Simulation summary

Within PBEsol on HSE06 geometries, a Mg–C defect pair (Mg_Si–C_i) in 4H-SiC (4H polytype, charge +1, spin 1/2, on the quasi-cubic site of Si, about Cs symmetry, nucleus: Mg with 5 C at 1.89 to 2.11 Å and 3 Si at 2.32 to 2.55 Å, part of the defect, 1.91 Å from the atom with the most spin) (remark: the isotropic part lacks core polarization) is found to have an A_iso(²⁵Mg) of -2.77 MHz and an anisotropic ²⁵Mg hyperfine coupling constant b (A∥ = a + 2b) of -1.26 MHz.
Fe on Mg's site in MgO [Fm-3m] (charge +2, spin 2, about D4h symmetry, nucleus: Mg with 6 O at 2.05 to 2.16 Å, 3.01 Å from the atom with the most spin, mean of 8 alike) was studied in DD-PBE0 on HSE06 geometries (remark: the isotropic part lacks core polarization), where its A_iso(²⁵Mg) equals -0.15 MHz and its anisotropic ²⁵Mg hyperfine coupling constant b (A∥ = a + 2b) equals -0.18 MHz.